First-principles data

Calculations on CB electrons in SnBaF6 (space group R-3) with HSE06 + spin-orbit coupling yield a Seebeck coefficient at 600 K (doping 1e+18 per cm³) of -522 μV/K, a Seebeck coefficient at 600 K (doping 1e+19 per cm³) of -326 μV/K, a Seebeck coefficient at 600 K (doping 1e+20 per cm³) of -146 μV/K and a Seebeck coefficient at 600 K (doping 1e+21 per cm³) of -39 μV/K.

With HSE06 + spin-orbit coupling, we obtain for electrons in BaMg2Ge2 (space group I4/mmm) a Seebeck coefficient at 600 K (doping 1e+18 per cm³) of -4 μV/K, a Seebeck coefficient at 600 K (doping 1e+19 per cm³) of -4 μV/K, a Seebeck coefficient at 600 K (doping 1e+20 per cm³) of -9 μV/K and a Seebeck coefficient at 600 K (doping 1e+21 per cm³) of -53 μV/K.

With r2SCAN + spin-orbit coupling, we obtain for CB electrons in PbFCl-type CaHBr a Seebeck coefficient at 600 K (doping 1e+18 per cm³) of -597 μV/K, a Seebeck coefficient at 600 K (doping 1e+19 per cm³) of -400 μV/K, a Seebeck coefficient at 600 K (doping 1e+20 per cm³) of -217 μV/K and a Seebeck coefficient at 600 K (doping 1e+21 per cm³) of -94 μV/K.

With r2SCAN + spin-orbit coupling, we obtain for holes in KYO2 (space group R-3m) a Seebeck coefficient at 600 K (doping 1e+18 per cm³) of 853 μV/K, a Seebeck coefficient at 600 K (doping 1e+19 per cm³) of 655 μV/K, a Seebeck coefficient at 600 K (doping 1e+20 per cm³) of 457 μV/K and a Seebeck coefficient at 600 K (doping 1e+21 per cm³) of 266 μV/K.

Calculations on holes in CuH (space group P63mc) with r2SCAN + spin-orbit coupling (remark: The undoped crystal's own electrons and holes change the coefficient by 10 μV/K or more up to 10¹⁸ per cm³ at 600 K and up to 10¹⁹ at 900 K, and the second set's often at heavier doping and lower temperature too. Those values hang on the gap, and on giving electrons and holes the same relaxation time. r2SCAN usually makes a gap too narrow. HSE06 gives these bands a gap of 1.46 eV) yield a Seebeck coefficient at 600 K (doping 1e+18 per cm³) of 637 μV/K, a Seebeck coefficient at 600 K (doping 1e+19 per cm³) of 461 μV/K, a Seebeck coefficient at 600 K (doping 1e+20 per cm³) of 271 μV/K and a Seebeck coefficient at 600 K (doping 1e+21 per cm³) of 118 μV/K.

With HSE06, we obtain for holes in Ge3Si2O25P6 (space group P-31c) (remark: The holes are so heavy that they may hop rather than move in bands, which the calculation assumes) a Seebeck coefficient at 600 K (doping 1e+18 per cm³) of 782 μV/K, a Seebeck coefficient at 600 K (doping 1e+19 per cm³) of 584 μV/K, a Seebeck coefficient at 600 K (doping 1e+20 per cm³) of 385 μV/K and a Seebeck coefficient at 600 K (doping 1e+21 per cm³) of 186 μV/K.

Calculations on holes in Y3LaO6 (space group Ia-3) with HSE06 + spin-orbit coupling yield a Seebeck coefficient at 600 K (doping 1e+18 per cm³) of 781 μV/K, a Seebeck coefficient at 600 K (doping 1e+19 per cm³) of 582 μV/K, a Seebeck coefficient at 600 K (doping 1e+20 per cm³) of 384 μV/K and a Seebeck coefficient at 600 K (doping 1e+21 per cm³) of 190 μV/K.

Calculations on holes in InSiS3 (space group P-31m) with HSE06 + spin-orbit coupling yield a Seebeck coefficient at 600 K (doping 1e+18 per cm³) of 700 μV/K, a Seebeck coefficient at 600 K (doping 1e+19 per cm³) of 502 μV/K, a Seebeck coefficient at 600 K (doping 1e+20 per cm³) of 304 μV/K and a Seebeck coefficient at 600 K (doping 1e+21 per cm³) of 116 μV/K.